Relaxed structures from a DFT study of the reaction O-SiH2(NEt2)* + OH → O-SiH(NEt2)(OH)* + H (ligand's substitution by a radical; following O-H* + SiH2(NEt2)2 → O-SiH2(NEt2)* + HNEt2; the grafted Si is bonded to one O of the surface) on α-cristobalite SiO2(101) with 4.9 single silanols per nm²

They can include metastable forms and reference structures, such as a clean host or a free molecule. Learned potentials proposed many of the starting structures, and made any amorphous part.

A slab (C4H28NO65Si33, net moment 1 μB), relaxed in r2SCAN+rVV10 with the first 40 atoms held:
131
Lattice="12.8567 0 0 -2.0524 12.6918 0 0 0 25" pbc="T T F"
H 7.08 2.814 6
H 3.353 5.987 6
H -0.375 9.16 6
H 8.755 12.333 6
H 1.73 0.184 6.474
H 10.859 3.357 6.474
H 7.132 6.53 6.474
H 3.405 9.703 6.474
O 5.86 1.102 7.332
O 2.133 4.275 7.332
O 11.262 7.448 7.332
O 7.535 10.621 7.332
Si 6.589 2.542 7.355
Si 2.862 5.715 7.355
Si -0.866 8.888 7.355
Si 8.264 12.061 7.355
Si 2.254 0.294 7.843
O 9.266 0.518 7.774
Si 11.383 3.467 7.843
O 5.539 3.691 7.774
Si 7.656 6.64 7.843
O 1.812 6.864 7.774
Si 3.929 9.813 7.843
O 10.942 10.037 7.774
O 0 2.816 7.898
O 9.129 5.989 7.898
O 5.402 9.162 7.898
O 1.675 12.335 7.898
Si 5.232 0.017 8.345
O 2.383 1.84 8.29
Si 1.505 3.19 8.345
O 11.512 5.013 8.29
Si 10.634 6.363 8.345
O 7.785 8.186 8.29
Si 6.907 9.536 8.345
O 4.058 11.358 8.29
O 7.806 2.577 8.414
O 4.078 5.75 8.414
O 0.351 8.923 8.414
O 9.48 12.096 8.414
Si 9.109 1.722 8.843
Si 1.647 8.064 8.849
O 10.408 2.679 8.863
Si 5.377 4.892 8.856
O 6.68 5.847 8.863
O 2.953 9.017 8.866
Si 10.782 11.238 8.852
O -0.775 12.196 8.863
O 5.257 0.644 9.829
O 1.544 3.841 9.82
O 10.637 7.006 9.827
O 6.91 10.157 9.834
O 8.948 1.131 10.336
O 1.414 7.48 10.335
O 5.189 4.32 10.355
O 10.606 10.669 10.354
O 0.1 2.181 11.234
Si 4.616 0.413 11.287
Si 0.881 3.599 11.263
O 9.18 5.405 11.304
Si 9.994 6.803 11.291
O 5.468 8.55 11.342
Si 6.271 9.953 11.3
O 1.787 11.688 11.313
O 3.591 1.622 11.605
O -0.144 4.795 11.601
O 9.012 8.032 11.645
O 5.282 11.191 11.623
Si 9.445 1.393 11.851
Si 5.679 4.528 11.888
Si 1.945 7.661 11.852
Si -1.734 10.887 11.875
O 3.409 7.01 12.005
O 10.904 0.761 12.135
O 7.145 3.89 12.112
O -0.273 10.251 12.103
O 9.566 2.963 12.187
O 2.1 9.219 12.245
O -1.604 12.458 12.237
O 5.803 6.092 12.268
O 5.791 0.476 12.397
Si 12.455 1.13 12.363
O 2.036 3.606 12.397
Si 8.679 4.304 12.384
O 11.181 6.795 12.39
Si 4.919 7.439 12.398
O 7.46 9.994 12.396
Si 1.276 10.601 12.409
Si 3.362 2.746 12.748
O 8.39 0.653 12.821
O 4.629 3.743 12.844
Si -0.37 5.917 12.75
O 0.913 6.898 12.841
Si 8.795 9.163 12.79
Si 5.077 12.332 12.754
O 10.065 10.161 12.858
O -0.187 1.792 13.843
O 8.829 4.866 13.898
O 5.087 7.971 13.913
O 1.512 11.201 13.896
H 0.728 1.785 14.16
O 3.013 2.015 14.166
H 9.71 5.133 14.186
O -0.705 5.193 14.169
O 4.893 11.665 14.187
H 3.412 1.151 14.323
H -0.402 4.285 14.278
O 8.621 8.539 14.274
H 4.491 8.651 14.289
H 2.218 10.764 14.42
H 7.777 8.113 14.46
H 7.606 11.382 14.508
H 10.253 0.281 15.023
H 8.656 2.134 15.111
O 3.614 9.924 15.278
C 7.78 12.023 15.374
H 6.989 1.699 15.504
Si 4.947 11.002 15.682
H 9.695 11.151 15.781
C 7.966 1.931 15.928
H 3.293 9.421 16.033
H 5.935 9.93 15.975
N 6.515 12.261 16.025
C 8.769 11.339 16.324
H 7.878 2.83 16.538
H 8.374 10.383 16.663
C 8.472 0.773 16.804
H 4.272 11.704 16.806
H 9.449 1.033 17.224
H 8.99 11.966 17.189
H 7.765 0.599 17.618

A slab (C4H28NO65Si33, net moment 1 μB), relaxed in r2SCAN+rVV10 with the first 40 atoms held:
131
Lattice="12.8567 0 0 -2.0524 12.6918 0 0 0 25" pbc="T T F"
H 7.08 2.814 6
H 3.353 5.987 6
H -0.375 9.16 6
H 8.755 12.333 6
H 1.73 0.184 6.474
H 10.859 3.357 6.474
H 7.132 6.53 6.474
H 3.405 9.703 6.474
O 5.86 1.102 7.332
O 2.133 4.275 7.332
O 11.262 7.448 7.332
O 7.535 10.621 7.332
Si 6.589 2.542 7.355
Si 2.862 5.715 7.355
Si -0.866 8.888 7.355
Si 8.264 12.061 7.355
Si 2.254 0.294 7.843
O 9.266 0.518 7.774
Si 11.383 3.467 7.843
O 5.539 3.691 7.774
Si 7.656 6.64 7.843
O 1.812 6.864 7.774
Si 3.929 9.813 7.843
O 10.942 10.037 7.774
O 0 2.816 7.898
O 9.129 5.989 7.898
O 5.402 9.162 7.898
O 1.675 12.335 7.898
Si 5.232 0.017 8.345
O 2.383 1.84 8.29
Si 1.505 3.19 8.345
O 11.512 5.013 8.29
Si 10.634 6.363 8.345
O 7.785 8.186 8.29
Si 6.907 9.536 8.345
O 4.058 11.358 8.29
O 7.806 2.577 8.414
O 4.078 5.75 8.414
O 0.351 8.923 8.414
O 9.48 12.096 8.414
Si 9.109 1.721 8.844
Si 1.647 8.064 8.849
O 10.407 2.679 8.863
Si 5.377 4.892 8.855
O 6.68 5.848 8.863
O 2.952 9.017 8.866
Si 10.783 11.238 8.852
O -0.775 12.197 8.863
O 5.251 0.651 9.825
O 1.545 3.845 9.818
O 10.638 7.005 9.827
O 6.904 10.161 9.834
O 8.948 1.127 10.336
O 1.418 7.479 10.335
O 5.192 4.315 10.353
O 10.613 10.669 10.356
O 0.099 2.191 11.233
Si 4.614 0.428 11.285
Si 0.881 3.609 11.261
O 9.177 5.417 11.316
Si 9.996 6.811 11.293
Si 6.272 9.962 11.305
O 1.794 11.699 11.326
O 5.465 8.561 11.352
O 3.586 1.634 11.602
O -0.144 4.808 11.596
O 9.017 8.046 11.638
O 5.286 11.201 11.64
Si 9.451 1.397 11.848
Si 5.683 4.529 11.884
Si 1.95 7.664 11.851
Si -1.726 10.894 11.876
O 3.413 7.011 12.007
O 10.909 0.764 12.134
O 7.148 3.889 12.113
O -0.265 10.261 12.113
O 9.573 2.97 12.17
O 2.108 9.223 12.237
O -1.598 12.467 12.23
O 5.812 6.095 12.251
O 5.8 0.508 12.38
Si 12.46 1.137 12.36
O 2.034 3.619 12.396
Si 8.682 4.304 12.386
O 11.184 6.807 12.391
Si 4.925 7.438 12.4
O 7.465 10.004 12.396
Si 1.286 10.604 12.416
Si 3.359 2.759 12.746
Si -0.368 5.927 12.749
O 8.397 0.666 12.829
O 4.63 3.752 12.842
O 0.916 6.906 12.842
Si 8.801 9.171 12.787
Si 5.074 12.356 12.756
O 10.07 10.171 12.859
O -0.181 1.798 13.841
O 8.836 4.843 13.907
O 5.1 7.95 13.919
O 1.53 11.19 13.907
H 0.735 1.792 14.155
O 3.006 2.031 14.165
H 9.717 5.114 14.193
O -0.706 5.199 14.166
O 4.848 11.721 14.199
H 3.43 1.184 14.342
H -0.391 4.295 14.279
O 8.627 8.543 14.268
H 4.514 8.632 14.309
H 2.246 10.762 14.422
H 7.779 8.129 14.458
H 7.751 11.339 14.51
H 10.464 0.205 15.038
H 8.479 1.577 15.221
O 3.684 9.907 15.298
C 7.887 11.998 15.374
Si 5.032 10.982 15.653
H 6.065 9.93 15.803
N 6.571 12.322 15.869
H 9.659 10.952 15.975
H 3.372 9.42 16.066
C 8.36 1.015 16.158
C 8.712 11.25 16.426
H 7.319 1.105 16.473
H 8.196 10.348 16.751
H 10.332 1.594 16.887
H 4.444 11.618 16.86
C 9.292 1.608 17.216
H 8.91 11.88 17.292
H 9.008 2.645 17.392
H 9.212 1.061 18.156

A slab (C4H28NO65Si33, net moment 1 μB), relaxed in r2SCAN+rVV10 with the first 40 atoms held:
131
Lattice="12.8567 0 0 -2.0524 12.6918 0 0 0 25" pbc="T T F"
H 7.08 2.814 6
H 3.353 5.987 6
H -0.375 9.16 6
H 8.755 12.333 6
H 1.73 0.184 6.474
H 10.859 3.357 6.474
H 7.132 6.53 6.474
H 3.405 9.703 6.474
O 5.86 1.102 7.332
O 2.133 4.275 7.332
O 11.262 7.448 7.332
O 7.535 10.621 7.332
Si 6.589 2.542 7.355
Si 2.862 5.715 7.355
Si -0.866 8.888 7.355
Si 8.264 12.061 7.355
Si 2.254 0.294 7.843
O 9.266 0.518 7.774
Si 11.383 3.467 7.843
O 5.539 3.691 7.774
Si 7.656 6.64 7.843
O 1.812 6.864 7.774
Si 3.929 9.813 7.843
O 10.942 10.037 7.774
O 0 2.816 7.898
O 9.129 5.989 7.898
O 5.402 9.162 7.898
O 1.675 12.335 7.898
Si 5.232 0.017 8.345
O 2.383 1.84 8.29
Si 1.505 3.19 8.345
O 11.512 5.013 8.29
Si 10.634 6.363 8.345
O 7.785 8.186 8.29
Si 6.907 9.536 8.345
O 4.058 11.358 8.29
O 7.806 2.577 8.414
O 4.078 5.75 8.414
O 0.351 8.923 8.414
O 9.48 12.096 8.414
Si 9.108 1.722 8.848
Si 10.776 11.239 8.845
O 10.409 2.677 8.863
Si 5.375 4.89 8.856
O 6.679 5.846 8.865
Si 1.647 8.068 8.857
O 2.958 9.013 8.864
O -0.774 12.189 8.866
O 5.306 0.637 9.83
O 1.548 3.829 9.824
O 10.671 7.003 9.822
O 6.901 10.13 9.851
O 8.939 1.15 10.348
O 10.525 10.668 10.331
O 5.175 4.308 10.352
O 1.416 7.546 10.37
O 0.126 2.117 11.212
O 9.199 5.327 11.203
O 1.868 11.579 11.204
Si 4.651 0.329 11.268
Si 0.902 3.539 11.267
Si 10.003 6.732 11.259
Si 6.307 9.898 11.335
O 5.498 8.494 11.378
O 3.587 1.508 11.579
O -0.125 4.727 11.631
O 8.988 7.932 11.613
O 5.32 11.12 11.714
Si 11.096 10.838 11.832
Si 9.44 1.381 11.868
Si 5.658 4.467 11.891
Si 1.914 7.689 11.905
O -0.287 10.2 11.911
O 3.383 7.043 12.042
O 10.902 0.744 12.118
O 7.147 3.876 12.09
O 9.566 2.946 12.243
Si 8.681 4.293 12.343
O 5.744 6.022 12.317
Si 1.21 10.621 12.347
O -1.63 12.395 12.251
O 5.786 0.372 12.422
Si 12.457 1.087 12.351
O 2.067 3.518 12.389
O 11.162 6.71 12.385
Si 4.911 7.399 12.423
O 2.043 9.227 12.411
O 7.508 9.909 12.419
Si 3.373 2.622 12.734
O 8.387 0.637 12.834
O 4.643 3.621 12.832
Si -0.374 5.86 12.761
O 0.886 6.867 12.848
Si 8.834 9.051 12.775
O 10.099 10.055 12.83
Si 5.099 12.285 12.818
O 1.183 11.447 13.731
O -0.173 1.771 13.82
O 8.842 4.991 13.808
O 5.098 7.902 13.954
H 3.146 0.869 14.059
H 0.742 1.758 14.136
O 3.049 1.833 14.128
H 9.746 5.07 14.14
O -0.714 5.143 14.184
O 8.719 8.353 14.234
H 8.084 11.69 14.21
H -0.416 4.233 14.291
H 8.357 7.461 14.254
H 4.593 8.653 14.282
O 4.994 11.659 14.281
H 1.857 11.359 14.465
C 8.515 11.695 15.21
H 9.098 10.786 15.349
H 9.186 12.552 15.287
O 2.835 11.566 15.695
Si 4.522 11.198 15.787
H 4.274 9.733 15.89
H 8.932 0.082 16.121
H 6.41 8.703 16.067
H 2.619 12.428 16.059
N 6.451 10.759 16.188
C 7.412 11.83 16.261
H 7.954 9.372 16.62
C 6.869 9.476 16.688
H 4.748 12.151 16.92
H 7.861 11.837 17.264
C 6.404 9.309 18.142
H 5.318 9.368 18.213
H 6.722 8.332 18.507
H 6.838 10.077 18.782

A slab (C4H27NO65Si33), relaxed in r2SCAN+rVV10 with the first 40 atoms held:
130
Lattice="12.8567 0 0 -2.0524 12.6918 0 0 0 25" pbc="T T F"
H 7.08 2.814 6
H 3.353 5.987 6
H -0.375 9.16 6
H 8.755 12.333 6
H 1.73 0.184 6.474
H 10.859 3.357 6.474
H 7.132 6.53 6.474
H 3.405 9.703 6.474
O 5.86 1.102 7.332
O 2.133 4.275 7.332
O 11.262 7.448 7.332
O 7.535 10.621 7.332
Si 6.589 2.542 7.355
Si 2.862 5.715 7.355
Si -0.866 8.888 7.355
Si 8.264 12.061 7.355
Si 2.254 0.294 7.843
O 9.266 0.518 7.774
Si 11.383 3.467 7.843
O 5.539 3.691 7.774
Si 7.656 6.64 7.843
O 1.812 6.864 7.774
Si 3.929 9.813 7.843
O 10.942 10.037 7.774
O 0 2.816 7.898
O 9.129 5.989 7.898
O 5.402 9.162 7.898
O 1.675 12.335 7.898
Si 5.232 0.017 8.345
O 2.383 1.84 8.29
Si 1.505 3.19 8.345
O 11.512 5.013 8.29
Si 10.634 6.363 8.345
O 7.785 8.186 8.29
Si 6.907 9.536 8.345
O 4.058 11.358 8.29
O 7.806 2.577 8.414
O 4.078 5.75 8.414
O 0.351 8.923 8.414
O 9.48 12.096 8.414
Si 9.108 1.722 8.849
Si 1.644 8.063 8.85
Si 10.781 11.239 8.848
O 10.409 2.676 8.863
Si 5.377 4.891 8.859
O 6.68 5.848 8.863
O 2.954 9.013 8.867
O -0.773 12.194 8.865
O 5.279 0.643 9.832
O 1.55 3.839 9.818
O 10.659 7.012 9.822
O 6.896 10.137 9.845
O 1.379 7.487 10.332
O 10.588 10.669 10.348
O 8.938 1.154 10.351
O 5.198 4.316 10.359
O 0.152 2.118 11.204
O 9.235 5.321 11.224
O 1.857 11.607 11.244
Si 4.645 0.357 11.283
Si 0.904 3.552 11.26
Si 10.024 6.732 11.272
Si 6.309 9.909 11.332
O 5.551 8.489 11.418
O 3.589 1.529 11.631
O -0.145 4.721 11.622
O 9.002 7.921 11.661
O 5.301 11.115 11.705
Si 1.95 7.617 11.841
Si 9.45 1.369 11.871
Si 5.683 4.495 11.898
O 3.415 6.959 11.891
Si -1.724 10.854 11.86
O -0.253 10.227 12.032
O 10.922 0.746 12.096
O 7.169 3.894 12.108
O 9.57 2.929 12.267
O 5.776 6.043 12.33
O 2.1 9.169 12.276
Si 1.29 10.56 12.349
O -1.61 12.411 12.275
O 5.8 0.397 12.416
Si 12.471 1.102 12.35
O 2.069 3.563 12.38
Si 8.706 4.291 12.365
O 11.199 6.74 12.381
Si 4.883 7.394 12.424
O 7.541 9.975 12.384
O 8.411 0.598 12.832
Si 3.374 2.682 12.751
O 4.661 3.652 12.832
Si -0.355 5.86 12.755
O 0.936 6.829 12.83
Si 8.836 9.088 12.764
O 10.119 10.062 12.838
Si 5.095 12.283 12.809
O -0.173 1.804 13.811
O 8.902 4.994 13.825
O 1.446 11.241 13.825
O 4.73 7.929 13.922
H 0.734 1.775 14.15
O 2.998 1.982 14.176
H 9.803 4.974 14.176
O -0.722 5.154 14.177
O 8.586 8.454 14.249
H 3.374 1.111 14.345
H -0.368 4.271 14.329
H 8.581 7.493 14.324
H 2.26 11.039 14.298
H 8.257 11.462 14.333
O 4.884 11.664 14.283
H 5.331 8.554 14.378
H 10.796 0.339 14.892
H 7.183 9.393 15.151
C 8.405 12.052 15.242
H 7.963 1.962 15.332
H 9.714 2.17 15.274
O 6.261 9.671 15.265
Si 5.795 11.213 15.588
H 10.421 11.343 15.555
C 8.867 1.999 15.943
N 7.122 12.203 15.928
C 9.483 11.415 16.108
H 9.194 10.409 16.417
H 8.794 2.86 16.611
C 9.039 0.713 16.746
H 4.847 11.234 16.713
H 9.664 12.006 17.008
H 8.179 0.581 17.41
H 9.916 0.799 17.399

A slab (C4H27NO65Si33), relaxed in r2SCAN+rVV10 with the first 40 atoms held:
130
Lattice="12.8567 0 0 -2.0524 12.6918 0 0 0 25" pbc="T T F"
H 7.08 2.814 6
H 3.353 5.987 6
H -0.375 9.16 6
H 8.755 12.333 6
H 1.73 0.184 6.474
H 10.859 3.357 6.474
H 7.132 6.53 6.474
H 3.405 9.703 6.474
O 5.86 1.102 7.332
O 2.133 4.275 7.332
O 11.262 7.448 7.332
O 7.535 10.621 7.332
Si 6.589 2.542 7.355
Si 2.862 5.715 7.355
Si -0.866 8.888 7.355
Si 8.264 12.061 7.355
Si 2.254 0.294 7.843
O 9.266 0.518 7.774
Si 11.383 3.467 7.843
O 5.539 3.691 7.774
Si 7.656 6.64 7.843
O 1.812 6.864 7.774
Si 3.929 9.813 7.843
O 10.942 10.037 7.774
O 0 2.816 7.898
O 9.129 5.989 7.898
O 5.402 9.162 7.898
O 1.675 12.335 7.898
Si 5.232 0.017 8.345
O 2.383 1.84 8.29
Si 1.505 3.19 8.345
O 11.512 5.013 8.29
Si 10.634 6.363 8.345
O 7.785 8.186 8.29
Si 6.907 9.536 8.345
O 4.058 11.358 8.29
O 7.806 2.577 8.414
O 4.078 5.75 8.414
O 0.351 8.923 8.414
O 9.48 12.096 8.414
Si 9.104 1.721 8.847
O 10.409 2.673 8.864
Si 5.377 4.889 8.852
O 6.679 5.847 8.865
Si 1.651 8.069 8.861
O 2.957 9.018 8.863
Si 10.775 11.238 8.851
O -0.774 12.188 8.867
O 5.302 0.656 9.815
O 1.546 3.796 9.844
O 10.672 7.003 9.823
O 6.888 10.168 9.835
O 8.9 1.15 10.342
O 5.185 4.287 10.339
O 10.525 10.68 10.345
O 1.465 7.547 10.383
Si 4.612 0.358 11.233
O 0.082 2.122 11.246
O 9.212 5.319 11.207
O 1.806 11.62 11.17
Si 0.896 3.523 11.293
Si 10.004 6.731 11.26
O 5.513 8.495 11.316
Si 6.277 9.923 11.309
O 3.555 1.548 11.523
O -0.097 4.744 11.649
O 8.986 7.931 11.61
O 5.261 11.112 11.714
Si 9.401 1.358 11.865
Si 5.67 4.477 11.872
Si 1.931 7.731 11.928
Si 11.062 10.838 11.862
O -0.315 10.221 11.967
O 10.859 0.703 12.073
O 7.154 3.888 12.102
O 9.554 2.921 12.249
O 3.401 7.11 12.156
Si 8.695 4.284 12.349
O 5.754 6.038 12.253
Si 1.191 10.67 12.344
O -1.672 12.394 12.301
O 5.748 0.415 12.38
Si 12.394 1.078 12.364
O 2.043 3.47 12.442
O 11.163 6.722 12.387
Si 4.958 7.433 12.415
O 2.025 9.28 12.394
O 7.482 9.951 12.387
Si 3.397 2.624 12.721
O 8.347 0.613 12.83
O 4.639 3.652 12.814
Si -0.363 5.886 12.766
Si 8.772 9.056 12.757
O 10.064 10.028 12.845
Si 5.036 12.295 12.796
O 0.885 6.908 12.854
O 1.24 11.527 13.714
O 12.552 1.775 13.834
O 8.9 4.989 13.807
O 5.161 8.018 13.913
H 3.149 0.812 13.969
O 3.274 1.771 14.117
H 9.795 4.936 14.17
O -0.704 5.179 14.195
H 6.067 8.184 14.205
O 8.422 8.334 14.173
H 0.5 1.569 14.319
H -0.367 4.287 14.328
H 8.708 7.42 14.281
O 4.802 11.686 14.27
H 1.851 11.299 14.523
H 1.149 9.004 15.013
H 3.661 9.471 15.011
H 4.929 1.352 15.092
O 5.648 1.018 15.65
H 2.156 7.723 15.679
Si 4.072 12.165 15.651
C 1.819 8.749 15.835
C 3.03 9.666 15.878
N 2.685 11.111 15.851
H 0.758 11.005 16.664
H 5.052 12.022 16.741
H 1.501 12.591 16.713
H 1.245 8.771 16.762
H 3.635 9.431 16.764
C 1.697 11.528 16.87
C 2.124 11.293 18.311
H 2.301 10.236 18.514
H 3.037 11.841 18.549
H 1.341 11.634 18.991

A slab (C4H27NO65Si33), relaxed in r2SCAN+rVV10 with the first 40 atoms held:
130
Lattice="12.8567 0 0 -2.0524 12.6918 0 0 0 25" pbc="T T F"
H 7.08 2.814 6
H 3.353 5.987 6
H -0.375 9.16 6
H 8.755 12.333 6
H 1.73 0.184 6.474
H 10.859 3.357 6.474
H 7.132 6.53 6.474
H 3.405 9.703 6.474
O 5.86 1.102 7.332
O 2.133 4.275 7.332
O 11.262 7.448 7.332
O 7.535 10.621 7.332
Si 6.589 2.542 7.355
Si 2.862 5.715 7.355
Si -0.866 8.888 7.355
Si 8.264 12.061 7.355
Si 2.254 0.294 7.843
O 9.266 0.518 7.774
Si 11.383 3.467 7.843
O 5.539 3.691 7.774
Si 7.656 6.64 7.843
O 1.812 6.864 7.774
Si 3.929 9.813 7.843
O 10.942 10.037 7.774
O 0 2.816 7.898
O 9.129 5.989 7.898
O 5.402 9.162 7.898
O 1.675 12.335 7.898
Si 5.232 0.017 8.345
O 2.383 1.84 8.29
Si 1.505 3.19 8.345
O 11.512 5.013 8.29
Si 10.634 6.363 8.345
O 7.785 8.186 8.29
Si 6.907 9.536 8.345
O 4.058 11.358 8.29
O 7.806 2.577 8.414
O 4.078 5.75 8.414
O 0.351 8.923 8.414
O 9.48 12.096 8.414
Si 9.104 1.72 8.848
O 10.409 2.673 8.864
Si 5.377 4.889 8.852
O 6.678 5.847 8.865
Si 1.651 8.069 8.861
O 2.957 9.018 8.863
Si 10.775 11.238 8.851
O -0.774 12.189 8.866
O 5.301 0.658 9.814
O 1.544 3.797 9.844
O 10.672 7.002 9.823
O 6.888 10.169 9.834
O 8.897 1.15 10.343
O 5.185 4.285 10.338
O 10.53 10.681 10.347
O 1.467 7.548 10.383
Si 4.612 0.364 11.233
O 0.081 2.125 11.249
O 9.213 5.318 11.208
O 1.803 11.626 11.171
Si 0.894 3.526 11.293
Si 10.004 6.731 11.261
O 5.512 8.497 11.314
Si 6.276 9.925 11.308
O 3.556 1.555 11.52
O -0.099 4.747 11.647
O 8.986 7.931 11.609
O 5.26 11.114 11.713
Si 9.399 1.356 11.866
Si 5.67 4.477 11.871
Si 1.934 7.733 11.928
Si 11.063 10.841 11.866
O -0.312 10.225 11.978
O 10.858 0.702 12.068
O 7.154 3.887 12.1
O 5.757 6.039 12.246
O 3.403 7.112 12.158
O 9.553 2.919 12.251
Si 8.695 4.283 12.35
Si 1.197 10.674 12.347
O -1.674 12.397 12.306
O 5.75 0.42 12.376
Si 12.392 1.08 12.365
O 2.042 3.477 12.44
O 11.163 6.725 12.388
Si 4.962 7.433 12.414
O 2.028 9.283 12.391
O 7.482 9.953 12.385
Si 3.395 2.629 12.72
O 8.348 0.61 12.832
O 4.637 3.657 12.814
Si -0.362 5.888 12.766
Si 8.771 9.057 12.756
O 10.063 10.028 12.846
Si 5.033 12.296 12.796
O 0.886 6.91 12.852
O 1.255 11.54 13.711
O 12.545 1.779 13.834
O 8.898 4.988 13.808
O 5.169 8.016 13.911
H 3.149 0.814 13.958
O 3.267 1.773 14.112
H 9.79 4.93 14.176
O -0.7 5.181 14.195
H 6.074 8.181 14.204
O 8.419 8.334 14.171
H 0.472 1.548 14.34
H -0.36 4.29 14.329
H 8.706 7.42 14.28
O 4.789 11.681 14.267
H 1.798 11.307 14.555
H 3.583 9.483 14.886
H 1.093 9.016 14.971
H 4.895 1.326 15.094
O 5.62 0.997 15.647
H 2.087 7.709 15.608
Si 4.059 12.149 15.652
C 1.777 8.742 15.776
C 3.006 9.635 15.797
N 2.691 11.083 15.891
H 0.371 12.633 16.187
H -0.04 10.921 16.326
H 3.653 9.34 16.636
H 1.226 8.774 16.717
C 0.457 11.753 16.827
H 5.03 12.026 16.754
C 1.918 11.442 17.111
H 2.375 12.316 17.587
H 2.003 10.622 17.83
H -0.071 11.963 17.759

A slab (C4H27NO65Si33), relaxed in r2SCAN+rVV10 with the first 40 atoms held:
130
Lattice="12.8567 0 0 -2.0524 12.6918 0 0 0 25" pbc="T T F"
H 7.08 2.814 6
H 3.353 5.987 6
H -0.375 9.16 6
H 8.755 12.333 6
H 1.73 0.184 6.474
H 10.859 3.357 6.474
H 7.132 6.53 6.474
H 3.405 9.703 6.474
O 5.86 1.102 7.332
O 2.133 4.275 7.332
O 11.262 7.448 7.332
O 7.535 10.621 7.332
Si 6.589 2.542 7.355
Si 2.862 5.715 7.355
Si -0.866 8.888 7.355
Si 8.264 12.061 7.355
Si 2.254 0.294 7.843
O 9.266 0.518 7.774
Si 11.383 3.467 7.843
O 5.539 3.691 7.774
Si 7.656 6.64 7.843
O 1.812 6.864 7.774
Si 3.929 9.813 7.843
O 10.942 10.037 7.774
O 0 2.816 7.898
O 9.129 5.989 7.898
O 5.402 9.162 7.898
O 1.675 12.335 7.898
Si 5.232 0.017 8.345
O 2.383 1.84 8.29
Si 1.505 3.19 8.345
O 11.512 5.013 8.29
Si 10.634 6.363 8.345
O 7.785 8.186 8.29
Si 6.907 9.536 8.345
O 4.058 11.358 8.29
O 7.806 2.577 8.414
O 4.078 5.75 8.414
O 0.351 8.923 8.414
O 9.48 12.096 8.414
Si 9.108 1.72 8.848
Si 5.378 4.89 8.849
Si 10.775 11.237 8.849
O 10.407 2.678 8.864
O 6.678 5.849 8.864
Si 1.651 8.066 8.858
O 2.954 9.02 8.863
O -0.775 12.188 8.866
O 5.238 0.655 9.826
O 1.543 3.833 9.823
O 10.677 7.009 9.82
O 6.896 10.176 9.832
O 8.946 1.142 10.348
O 5.202 4.28 10.335
O 10.521 10.658 10.332
O 1.476 7.509 10.367
O 0.134 2.138 11.241
O 9.21 5.351 11.22
Si 4.604 0.407 11.287
Si 0.893 3.568 11.27
Si 10.009 6.758 11.259
O 5.495 8.532 11.313
Si 6.287 9.943 11.307
O 1.806 11.665 11.291
O 3.582 1.606 11.647
O -0.142 4.762 11.608
O 8.995 7.962 11.6
O 5.288 11.148 11.712
Si 11.086 10.829 11.839
Si 9.461 1.377 11.866
Si 5.7 4.501 11.859
Si 1.953 7.697 11.906
O -0.302 10.182 11.925
O 10.92 0.745 12.121
O 7.174 3.89 12.111
O 3.424 7.075 12.142
O 9.588 2.946 12.221
O 5.816 6.072 12.194
O -1.625 12.388 12.235
Si 8.714 4.296 12.348
O 2.06 9.25 12.337
O 5.805 0.474 12.371
Si 12.477 1.085 12.367
O 2.051 3.602 12.398
O 11.165 6.753 12.392
Si 4.975 7.436 12.393
O 7.485 9.964 12.391
Si 1.189 10.619 12.377
Si -0.369 5.892 12.746
O 8.4 0.642 12.838
Si 3.374 2.75 12.779
O 4.666 3.729 12.834
O 0.902 6.886 12.84
Si 8.787 9.082 12.753
O 10.077 10.052 12.841
Si 5.077 12.339 12.78
O -0.142 1.746 13.839
O 8.922 4.959 13.827
O 1.151 11.305 13.826
O 5.185 7.995 13.902
H 0.758 1.669 14.186
O 3.045 2.114 14.232
H 9.832 4.938 14.154
O -0.723 5.173 14.168
H 6.097 8.155 14.179
O 8.44 8.354 14.169
H -0.325 4.312 14.333
H 8.769 7.457 14.294
O 4.843 11.749 14.271
H 1.834 11.178 14.539
H 3.727 1.557 14.645
H 1.439 8.907 15.056
H 3.906 9.516 15.107
O 5.343 0.959 15.454
H 5.877 1.758 15.453
Si 4.08 12.211 15.629
H 2.511 7.672 15.714
C 2.106 8.671 15.885
C 3.258 9.658 15.97
N 2.829 11.078 15.966
H 5.11 12.353 16.68
H 1.515 8.638 16.801
H 0.907 10.872 16.766
H 1.572 12.485 16.846
H 3.862 9.439 16.862
C 1.82 11.432 16.985
C 2.255 11.183 18.422
H 2.451 10.126 18.611
H 3.162 11.74 18.666
H 1.468 11.5 19.108
